Task: estimate the r²SCAN result for dilute Ta on the Hf site in AlB2-type hafnium diboride (space group P6/mmm) (remark: with a chemical potential of -3.21 eV for the replaced atom).
Answer: heat of solution ΔH_sol from the pure element -2.19 eV

Task: estimate the r2SCAN+rVV10 result for a (011)-oriented orthorhombic IST surface (space group Immm) (outermost layer half a layer of In, subsurface Te, In and Sb).
Answer: E_surf 0.51 J m⁻²